DFT results

Within HSE, rhombohedral Sc₂Te₃ [R3̄c, No. 167] is found to have a computed E_gap of 0.85 eV.
The (11-20) surface of KTl [P63/mmc] (10.7 Å film) was studied in DFT-LDA, where its computed E_gap equals 0.00 eV.